DFT results

With RPBE//r2SCAN+rVV10, we obtain for the etch step (*Si)2SiCl2 → the surface without it + SiCl2(g) (SiCl2 leaving; once the site has reacted with 1 HCl) on Si(111) with one Cl bonded to every outermost Si atom (in-plane supercell area: 1.15 nm2) (remark: r2SCAN+rVV10 missed its lab check on barriers; includes the strain of a crowded layer) an activation barrier of 1.36 eV, a reverse barrier (from an intermediate) of 0.43 eV and an overall barrier (largest rise from any state to a later one, desorption included) of 1.36 eV.

Calculations on the reaction O-H* + SiMe3(NMe2) → O-SiMe3* + HNMe2 (SiMe3(NMe2) = (dimethylamino)trimethylsilane) on SiO₂(101) (α-cristobalite, 4.9 single SiOH/nm²) (1.63 nm² periodic slab model) with rev-vdW-DF2//r2SCAN+rVV10 (remark: r2SCAN+rVV10 missed its lab check on barriers) yield an activation barrier (from the adsorbed state) of 0.61 eV and a transition-state energy (relative to the separated reactants) of -0.36 eV.